DFT results

According to transition-state theory on ωB97M-V//r²SCAN+rVV10, the reaction O-H* + Ta(NMe2)5 → O-Ta(NMe2)4* + HNMe2 (Ta(NMe2)5 = pentakis(dimethylamido)tantalum) at a full inhibitor layer of (dimethylamino)trimethylsilane (bound by SiMe3(NMe2) + H* → SiC3H9* + C2H7N; 2.8 per nm²), less one molecule per cell, on OH-terminated amorphous SiO$_{2}$ (4.1 OH nm⁻²) (1.45 nm² cell, gas at 10 Pa) (remark: not checked against measurements; one patch of a glass that a learned potential made; the slab has a lower form; with estimated vibrations) has a log10 of the net rate per site in s⁻¹ at 150 °C, for this reaction in the absence of competing ones of -3.3, a log10 of the net rate per site in s⁻¹ at 250 °C, for this reaction in the absence of competing ones of -3.6 and a log10 of the net rate per site in s⁻¹ at 350 °C, for this reaction in the absence of competing ones of -3.7.
According to transition-state theory on optB88-vdW//r²SCAN+rVV10, the reaction [C11H19O2]* + Hf(NMe2)4 → NMe2* + [C11H19O2]Hf(NMe2)3 (Hf(NMe2)4 = tetrakis(dimethylamido)hafnium) at a full inhibitor layer of 2,2,6,6-tetramethyl-3,5-heptanedione (enol) (bound by Hthd + NH2* → C11H19O2* + NH3; 1.7 per nm²), less one molecule per cell, on a-Si$_{3}$N$_{4}$ with 4.3 NH$_{2}$/nm² and 4.3 NH/nm² (1.16 nm² cell, gas at 10 Pa) (remark: not checked against measurements; from a constrained structure, not a true saddle; its edge-sharing tetrahedra may be unusually reactive; one patch of a glass that a learned potential made; other bonds change too; the final products' energy is unknown; the reference layer relaxed to a lower form; the slab has a lower form; with estimated vibrations) has a log10 of the net rate per site in s⁻¹ at 150 °C, for this reaction in the absence of competing ones of -53.0, a log10 of the net rate per site in s⁻¹ at 250 °C, for this reaction in the absence of competing ones of -44.2 and a log10 of the net rate per site in s⁻¹ at 350 °C, for this reaction in the absence of competing ones of -38.3.
At the transition-state theory on optB88-vdW//r²SCAN+rVV10 level, the reaction O-H* + MoO2Cl2 → O-MoO2Cl* + HCl at a full inhibitor layer of ethanol (bound by EtOH + OH* → C2H5O* + H2O; 5.4 per nm²) on OH-terminated amorphous Al$_{2}$O$_{3}$ (7.2 OH nm⁻²) (1.11 nm² cell, gas at 10 Pa) (remark: not checked against measurements; one patch of a glass that a learned potential made; the slab has a lower form; with estimated vibrations) shows a log10 of the net rate per site in s⁻¹ at 250 °C, for this reaction in the absence of competing ones of 2.1, a log10 of the net rate per site in s⁻¹ at 400 °C, for this reaction in the absence of competing ones of 1.3 and a log10 of the net rate per site in s⁻¹ at 550 °C, for this reaction in the absence of competing ones of 0.9.